Relaxed structures from a DFT study of Pt on Ge's site at the Lomer edge dislocation in Ge (Fd-3m)

They can include metastable forms and reference structures, such as a clean host or a free molecule. Learned potentials proposed many of the starting structures, and made any amorphous part.

The defect in the dipole's cell (Ge559Pt), relaxed in r2SCAN:
560
Lattice="19.962 -20.1924 -2.0262 19.9653 20.1924 1.9898 0 0 16.0607" pbc="T T T"
Ge 20.05 -18.03 -0.012
Ge 22.155 -16.587 -0.018
Ge 18.169 -16.549 -0.014
Ge 20.485 -12.271 -0.016
Ge 24.499 -12.27 -0.022
Ge 16.579 -12.211 -0.012
Ge 12.648 -12.085 -0.01
Ge 14.653 -10.765 -0.013
Ge 18.554 -10.794 -0.015
Ge 22.496 -10.821 -0.021
Ge 26.567 -10.847 -0.026
Ge 8.64 -6.771 -0.007
Ge 12.637 -6.774 -0.012
Ge 16.515 -6.611 -0.014
Ge 20.392 -6.493 -0.02
Ge 24.427 -6.453 -0.024
Ge 28.561 -6.308 -0.027
Ge 32.669 -6.312 -0.028
Ge 10.639 -5.476 -0.008
Ge 6.781 -5.258 -0.003
Ge 14.503 -5.269 -0.012
Ge 18.352 -5.06 -0.019
Ge 22.334 -5.036 -0.022
Ge 26.401 -4.957 -0.026
Ge 34.833 -4.967 -0.025
Ge 30.615 -4.778 -0.028
Ge 9.401 -1.307 -0.01
Ge 11.892 -1.315 -0.012
Ge 5.655 -0.801 -0.003
Ge 15.65 -0.826 -0.02
Ge 19.684 -0.751 -0.022
Ge 1.613 -0.736 0.006
Ge 23.725 -0.696 -0.024
Ge 37.499 -0.686 -0.029
Ge 27.83 -0.555 -0.026
Ge 33.389 -0.553 -0.029
Ge 18.694 9.279 1.946
Ge 19.689 -19.438 1.996
Ge 22.334 -15.154 1.991
Ge 18.352 -15.131 1.994
Ge 20.392 -13.699 1.991
Ge 24.425 -13.736 1.986
Ge 16.512 -13.583 1.995
Ge 10.62 -9.424 1.998
Ge 14.65 -9.425 1.994
Ge 18.553 -9.399 1.992
Ge 22.497 -9.369 1.986
Ge 26.571 -9.343 1.982
Ge 30.613 -9.337 1.978
Ge 8.598 -8.1 2.001
Ge 12.641 -8.105 1.996
Ge 16.578 -7.982 1.993
Ge 20.483 -7.921 1.989
Ge 24.5 -7.92 1.984
Ge 28.586 -7.827 1.98
Ge 10.645 -4.173 1.997
Ge 6.872 -3.893 2.002
Ge 14.42 -3.907 1.994
Ge 18.17 -3.642 1.988
Ge 22.154 -3.602 1.985
Ge 26.271 -3.495 1.981
Ge 34.961 -3.495 1.977
Ge 30.615 -3.24 1.979
Ge 8.877 -2.594 1.999
Ge 12.418 -2.602 1.997
Ge 5.22 -2.18 2.008
Ge 16.096 -2.221 1.99
Ge 20.047 -2.157 1.987
Ge 24.07 -2.113 1.985
Ge 37.15 -2.1 1.978
Ge 28.241 -1.971 1.982
Ge 32.986 -1.971 1.978
Ge 8.284 1.98 2.003
Ge 13.011 1.965 1.991
Ge 4.111 2.119 2.009
Ge 17.181 2.105 1.985
Ge 21.203 2.151 1.982
Ge 25.154 2.217 1.983
Ge 36.062 2.221 1.978
Ge 28.831 2.606 1.98
Ge 32.377 2.601 1.98
Ge 10.645 3.244 1.996
Ge 6.307 3.501 2.003
Ge 14.98 3.487 1.987
Ge 19.096 3.594 1.983
Ge 23.079 3.637 1.983
Ge 26.826 3.909 1.98
Ge 34.38 3.904 1.979
Ge 30.604 4.178 1.98
Ge 8.618 7.829 1.999
Ge 12.664 7.822 1.991
Ge 16.708 7.857 1.957
Ge 20.746 7.898 1.968
Ge 24.642 7.994 1.994
Ge 28.58 8.111 1.985
Ge 10.643 9.334 1.996
Ge 14.677 9.33 1.987
Ge 22.649 9.41 1.996
Ge 26.569 9.435 1.988
Ge 30.596 9.431 1.981
Ge 24.729 13.599 1.992
Ge 16.844 13.72 2.011
Ge 18.935 15.138 2.036
Ge 22.913 15.175 2.008
Ge 20.916 13.696 2.145
Ge 18.814 10.703 3.92
Ge 20.05 -18.031 4.003
Ge 22.155 -16.587 3.999
Ge 18.169 -16.549 4.002
Ge 20.486 -12.271 3.999
Ge 24.5 -12.27 3.993
Ge 16.58 -12.212 4.003
Ge 12.65 -12.087 4.004
Ge 14.654 -10.765 4.002
Ge 18.554 -10.795 4
Ge 22.496 -10.821 3.994
Ge 26.569 -10.847 3.99
Ge 8.646 -6.768 4.007
Ge 12.64 -6.774 4.002
Ge 16.517 -6.611 4
Ge 20.393 -6.493 3.995
Ge 24.429 -6.452 3.991
Ge 28.564 -6.308 3.987
Ge 32.678 -6.312 3.979
Ge 10.645 -5.474 4.004
Ge 6.788 -5.257 4.009
Ge 14.506 -5.268 4.002
Ge 18.354 -5.06 3.996
Ge 22.335 -5.036 3.993
Ge 26.403 -4.958 3.989
Ge 34.849 -4.972 3.973
Ge 30.62 -4.779 3.984
Ge 9.402 -1.307 4.007
Ge 11.893 -1.315 4.005
Ge 5.657 -0.797 4.022
Ge 15.65 -0.825 3.997
Ge 1.615 -0.736 4.02
Ge 19.684 -0.75 3.994
Ge 23.725 -0.696 3.992
Ge 37.499 -0.685 3.986
Ge 27.83 -0.555 3.989
Ge 33.39 -0.552 3.985
Ge 7.879 0.57 4.013
Ge 13.422 0.552 4
Ge 3.769 0.705 4.019
Ge 17.526 0.69 3.994
Ge 21.568 0.745 3.991
Ge 25.601 0.821 3.991
Ge 35.618 0.826 3.987
Ge 29.358 1.315 3.988
Ge 31.851 1.312 3.988
Ge 10.646 4.777 4.005
Ge 14.846 4.942 3.998
Ge 6.438 4.962 4.011
Ge 18.913 5.026 3.991
Ge 22.891 5.053 3.99
Ge 26.738 5.27 3.989
Ge 34.467 5.266 3.987
Ge 30.602 5.479 3.988
Ge 8.594 6.311 4.007
Ge 12.694 6.306 4
Ge 16.813 6.434 3.992
Ge 20.852 6.486 3.988
Ge 24.721 6.611 3.989
Ge 28.602 6.776 3.99
Ge 32.601 6.774 3.986
Ge 14.702 10.836 3.995
Ge 26.539 10.78 3.993
Ge 22.56 10.857 3.984
Ge 16.818 12.217 3.991
Ge 24.59 12.231 3.996
Ge 12.684 12.357 4.002
Ge 19.108 16.613 4.011
Ge 23.126 16.595 4.008
Ge 21.221 18.048 4.002
Pt 20.627 12.276 4.076
Ge 20.998 13.79 5.901
Ge 19.686 -19.436 6.013
Ge 22.334 -15.153 6.006
Ge 18.352 -15.132 6.01
Ge 20.391 -13.698 6.007
Ge 24.426 -13.736 6.001
Ge 16.512 -13.583 6.011
Ge 10.638 -9.426 6.012
Ge 14.657 -9.425 6.009
Ge 18.556 -9.4 6.007
Ge 22.499 -9.368 6.001
Ge 26.572 -9.342 5.997
Ge 30.615 -9.333 5.992
Ge 8.624 -8.101 6.013
Ge 12.652 -8.104 6.01
Ge 16.583 -7.982 6.008
Ge 20.486 -7.921 6.003
Ge 24.501 -7.92 5.999
Ge 28.587 -7.827 5.995
Ge 10.645 -4.174 6.013
Ge 6.87 -3.893 6.016
Ge 14.42 -3.908 6.01
Ge 18.171 -3.643 6.003
Ge 22.155 -3.602 6
Ge 26.272 -3.495 5.996
Ge 34.966 -3.503 5.984
Ge 30.618 -3.243 5.992
Ge 8.877 -2.596 6.014
Ge 12.419 -2.603 6.013
Ge 5.226 -2.173 6.044
Ge 16.096 -2.222 6.005
Ge 20.048 -2.158 6.002
Ge 24.07 -2.113 6
Ge 37.161 -2.116 5.984
Ge 28.243 -1.971 5.996
Ge 32.989 -1.976 5.988
Ge 8.285 1.98 6.022
Ge 13.012 1.965 6.009
Ge 4.111 2.12 6.028
Ge 17.182 2.106 6.003
Ge 21.204 2.152 5.999
Ge 25.154 2.218 5.998
Ge 36.062 2.222 5.995
Ge 28.832 2.605 5.995
Ge 32.377 2.601 5.995
Ge 10.646 3.244 6.014
Ge 6.309 3.501 6.02
Ge 14.981 3.486 6.008
Ge 19.096 3.595 6
Ge 23.079 3.638 5.998
Ge 26.826 3.908 5.996
Ge 34.38 3.904 5.996
Ge 30.605 4.178 5.995
Ge 8.621 7.829 6.015
Ge 12.67 7.824 6.008
Ge 16.732 7.89 6.008
Ge 20.744 7.909 6
Ge 24.642 8 5.982
Ge 28.583 8.111 5.994
Ge 10.646 9.335 6.012
Ge 14.682 9.336 6.003
Ge 18.723 9.336 5.979
Ge 22.648 9.42 5.991
Ge 26.573 9.435 5.995
Ge 30.599 9.43 5.994
Ge 24.731 13.609 5.999
Ge 16.87 13.719 5.984
Ge 18.961 15.15 5.995
Ge 22.963 15.242 6.051
Ge 20.777 12.312 7.931
Ge 20.05 -18.031 8.021
Ge 22.155 -16.586 8.014
Ge 18.168 -16.55 8.018
Ge 20.487 -12.27 8.014
Ge 24.501 -12.269 8.008
Ge 16.582 -12.211 8.018
Ge 12.653 -12.086 8.019
Ge 10.638 -10.763 8.02
Ge 14.657 -10.765 8.017
Ge 18.556 -10.794 8.015
Ge 22.498 -10.821 8.009
Ge 26.571 -10.846 8.005
Ge 8.641 -6.771 8.021
Ge 12.637 -6.774 8.018
Ge 16.516 -6.612 8.016
Ge 20.392 -6.493 8.01
Ge 24.428 -6.452 8.006
Ge 28.561 -6.307 8.002
Ge 32.668 -6.309 7.997
Ge 10.64 -5.477 8.019
Ge 6.78 -5.259 8.022
Ge 14.504 -5.27 8.017
Ge 18.353 -5.06 8.011
Ge 22.334 -5.036 8.008
Ge 26.401 -4.957 8.004
Ge 34.827 -4.959 7.996
Ge 30.614 -4.777 8
Ge 9.402 -1.308 8.022
Ge 11.892 -1.317 8.021
Ge 5.663 -0.797 8.049
Ge 15.65 -0.826 8.013
Ge 19.685 -0.75 8.01
Ge 1.611 -0.733 8.04
Ge 23.726 -0.696 8.008
Ge 37.505 -0.697 8
Ge 27.831 -0.556 8.004
Ge 33.39 -0.558 7.999
Ge 7.883 0.572 8.036
Ge 13.422 0.551 8.017
Ge 3.772 0.702 8.037
Ge 17.527 0.69 8.01
Ge 21.568 0.744 8.006
Ge 25.601 0.821 8.005
Ge 35.62 0.816 7.998
Ge 29.359 1.314 8.002
Ge 31.854 1.31 8.001
Ge 10.649 4.779 8.021
Ge 14.847 4.945 8.018
Ge 6.439 4.962 8.027
Ge 18.914 5.028 8.008
Ge 22.894 5.056 8.005
Ge 26.733 5.279 7.998
Ge 34.467 5.265 8.004
Ge 30.601 5.481 8.001
Ge 8.596 6.311 8.023
Ge 12.697 6.309 8.017
Ge 16.818 6.437 8.015
Ge 20.854 6.486 8.008
Ge 24.715 6.625 7.999
Ge 28.602 6.779 8.003
Ge 32.602 6.774 8.002
Ge 14.695 10.848 8.008
Ge 18.774 10.83 7.964
Ge 22.683 10.807 8.002
Ge 26.582 10.775 8.004
Ge 24.658 12.225 8
Ge 16.767 12.271 8.002
Ge 12.681 12.365 8.015
Ge 19.125 16.592 8.016
Ge 21.217 18.053 8.022
Ge 23.13 16.615 8.06
Ge 19.687 -19.441 10.028
Ge 22.335 -15.152 10.021
Ge 18.352 -15.13 10.025
Ge 20.392 -13.697 10.021
Ge 24.426 -13.735 10.016
Ge 16.513 -13.582 10.025
Ge 10.638 -9.426 10.027
Ge 14.657 -9.425 10.025
Ge 18.556 -9.399 10.023
Ge 22.499 -9.368 10.016
Ge 26.572 -9.342 10.012
Ge 30.613 -9.333 10.008
Ge 8.625 -8.101 10.03
Ge 12.652 -8.104 10.026
Ge 16.583 -7.982 10.023
Ge 20.486 -7.921 10.019
Ge 24.501 -7.919 10.014
Ge 28.586 -7.826 10.01
Ge 10.639 -4.177 10.027
Ge 6.869 -3.901 10.032
Ge 14.419 -3.91 10.025
Ge 18.17 -3.644 10.018
Ge 22.154 -3.602 10.015
Ge 26.27 -3.495 10.012
Ge 34.956 -3.498 10.007
Ge 30.613 -3.241 10.009
Ge 8.871 -2.597 10.028
Ge 12.416 -2.609 10.026
Ge 5.197 -2.209 10.042
Ge 16.095 -2.224 10.02
Ge 20.047 -2.159 10.017
Ge 24.07 -2.114 10.015
Ge 37.154 -2.114 10.009
Ge 28.241 -1.97 10.012
Ge 32.983 -1.972 10.008
Ge 8.291 1.983 10.038
Ge 13.013 1.964 10.025
Ge 4.111 2.121 10.042
Ge 17.183 2.106 10.018
Ge 21.206 2.153 10.013
Ge 25.155 2.22 10.012
Ge 36.066 2.211 10.011
Ge 28.831 2.608 10.007
Ge 32.377 2.599 10.009
Ge 10.65 3.247 10.03
Ge 6.31 3.5 10.035
Ge 14.983 3.487 10.025
Ge 19.099 3.595 10.016
Ge 23.081 3.641 10.013
Ge 26.825 3.913 10.007
Ge 34.383 3.897 10.01
Ge 30.606 4.177 10.008
Ge 8.624 7.831 10.03
Ge 12.677 7.83 10.023
Ge 16.761 7.925 10.008
Ge 20.763 7.922 10.009
Ge 24.658 7.99 10.01
Ge 28.589 8.109 10.011
Ge 10.65 9.338 10.026
Ge 14.69 9.347 10.017
Ge 18.764 9.385 9.992
Ge 22.685 9.409 10.012
Ge 26.585 9.433 10.011
Ge 24.734 13.589 10.014
Ge 16.838 13.736 10.015
Ge 20.869 13.709 10.001
Ge 18.926 15.16 10.021
Ge 22.904 15.15 10.028
Ge 20.049 -18.03 12.033
Ge 22.154 -16.586 12.027
Ge 18.168 -16.548 12.031
Ge 20.486 -12.27 12.029
Ge 24.501 -12.269 12.023
Ge 16.582 -12.211 12.033
Ge 12.652 -12.088 12.033
Ge 10.638 -10.763 12.035
Ge 14.656 -10.765 12.032
Ge 18.555 -10.794 12.03
Ge 22.497 -10.821 12.024
Ge 26.57 -10.846 12.02
Ge 8.64 -6.772 12.039
Ge 12.637 -6.774 12.034
Ge 16.515 -6.612 12.031
Ge 20.392 -6.494 12.025
Ge 24.427 -6.453 12.021
Ge 28.56 -6.308 12.018
Ge 32.666 -6.309 12.016
Ge 10.638 -5.477 12.036
Ge 6.778 -5.262 12.041
Ge 14.503 -5.27 12.033
Ge 18.352 -5.061 12.027
Ge 22.333 -5.036 12.023
Ge 26.401 -4.958 12.019
Ge 34.825 -4.96 12.016
Ge 30.613 -4.777 12.016
Ge 9.399 -1.311 12.036
Ge 11.889 -1.323 12.033
Ge 5.65 -0.811 12.046
Ge 15.65 -0.828 12.026
Ge 19.685 -0.751 12.024
Ge 23.727 -0.696 12.022
Ge 37.506 -0.704 12.023
Ge 27.831 -0.553 12.02
Ge 33.388 -0.556 12.018
Ge 13.419 0.544 12.028
Ge 7.876 0.564 12.04
Ge 3.77 0.7 12.047
Ge 17.527 0.687 12.023
Ge 21.57 0.744 12.02
Ge 25.602 0.822 12.02
Ge 35.621 0.813 12.022
Ge 29.357 1.319 12.017
Ge 31.852 1.313 12.019
Ge 10.652 4.782 12.035
Ge 6.44 4.963 12.041
Ge 14.858 4.958 12.025
Ge 18.918 5.032 12.021
Ge 22.896 5.06 12.019
Ge 26.74 5.272 12.018
Ge 34.468 5.265 12.015
Ge 30.604 5.479 12.017
Ge 8.597 6.312 12.037
Ge 12.7 6.312 12.031
Ge 16.832 6.458 12.02
Ge 20.857 6.494 12.019
Ge 24.727 6.616 12.019
Ge 28.606 6.777 12.019
Ge 32.603 6.774 12.015
Ge 14.692 10.848 12.028
Ge 18.76 10.823 12.016
Ge 22.69 10.799 12.024
Ge 26.585 10.771 12.021
Ge 24.662 12.22 12.024
Ge 16.76 12.274 12.027
Ge 20.766 12.279 12.033
Ge 12.678 12.366 12.032
Ge 19.113 16.592 12.036
Ge 23.087 16.558 12.042
Ge 21.21 18.044 12.034
Ge 1.612 -0.74 12.05
Ge 19.689 -19.438 14.04
Ge 22.334 -15.153 14.035
Ge 18.351 -15.131 14.04
Ge 20.391 -13.698 14.036
Ge 24.424 -13.736 14.03
Ge 16.511 -13.582 14.041
Ge 10.637 -9.427 14.043
Ge 14.656 -9.426 14.04
Ge 18.556 -9.4 14.038
Ge 22.498 -9.369 14.032
Ge 26.571 -9.342 14.028
Ge 30.612 -9.334 14.024
Ge 8.623 -8.103 14.047
Ge 12.65 -8.104 14.041
Ge 16.582 -7.982 14.039
Ge 20.485 -7.921 14.034
Ge 24.5 -7.92 14.029
Ge 28.585 -7.827 14.026
Ge 10.64 -4.176 14.044
Ge 6.868 -3.899 14.048
Ge 14.418 -3.909 14.04
Ge 18.169 -3.644 14.033
Ge 22.154 -3.602 14.03
Ge 26.271 -3.495 14.027
Ge 34.96 -3.502 14.029
Ge 30.615 -3.242 14.025
Ge 8.872 -2.597 14.045
Ge 12.415 -2.606 14.043
Ge 16.095 -2.224 14.035
Ge 20.047 -2.158 14.032
Ge 24.07 -2.113 14.03
Ge 37.162 -2.126 14.04
Ge 28.242 -1.97 14.027
Ge 32.986 -1.973 14.026
Ge 8.283 1.979 14.046
Ge 13.008 1.961 14.03
Ge 17.181 2.104 14.027
Ge 21.205 2.151 14.026
Ge 25.155 2.218 14.027
Ge 36.061 2.223 14.024
Ge 28.831 2.607 14.027
Ge 32.376 2.603 14.027
Ge 10.645 3.243 14.039
Ge 6.307 3.5 14.048
Ge 14.978 3.48 14.024
Ge 19.098 3.592 14.026
Ge 23.082 3.637 14.025
Ge 26.825 3.911 14.028
Ge 34.379 3.905 14.024
Ge 30.604 4.18 14.026
Ge 8.623 7.83 14.045
Ge 12.675 7.829 14.039
Ge 16.756 7.919 14.032
Ge 20.762 7.918 14.028
Ge 24.658 7.987 14.03
Ge 28.589 8.108 14.027
Ge 10.649 9.337 14.042
Ge 14.687 9.345 14.036
Ge 18.758 9.376 14.032
Ge 22.684 9.405 14.033
Ge 26.584 9.432 14.03
Ge 24.731 13.586 14.036
Ge 16.834 13.733 14.043
Ge 18.923 15.155 14.048
Ge 5.207 -2.198 14.053
Ge 4.11 2.12 14.054
Ge 20.863 13.702 14.073
Ge 22.897 15.142 14.052
Ge 13.422 0.552 16.042
Ge 17.526 0.69 16.038
Ge 21.568 0.744 16.036
Ge 25.6 0.821 16.036
Ge 35.617 0.824 16.029
Ge 29.358 1.316 16.033
Ge 31.851 1.313 16.033
Ge 10.645 4.777 16.048
Ge 14.838 4.932 16.027
Ge 18.912 5.021 16.031
Ge 22.896 5.05 16.032
Ge 26.734 5.276 16.038
Ge 34.465 5.267 16.033
Ge 30.6 5.481 16.035
Ge 12.693 6.305 16.043
Ge 16.805 6.415 16.015
Ge 20.856 6.475 16.027
Ge 24.717 6.619 16.039
Ge 28.6 6.78 16.037
Ge 32.599 6.776 16.032
Ge 14.691 10.845 16.047
Ge 22.682 10.797 16.046
Ge 26.58 10.773 16.039
Ge 24.654 12.22 16.048
Ge 12.677 12.363 16.05
Ge 23.1 16.571 16.049
Ge 7.878 0.569 16.054
Ge 3.768 0.703 16.061
Ge 6.437 4.962 16.056
Ge 8.594 6.31 16.052
Ge 18.76 10.811 16.06
Ge 16.762 12.267 16.052
Ge 20.763 12.284 16.132
Ge 19.129 16.576 16.062
Ge 21.216 18.044 16.05
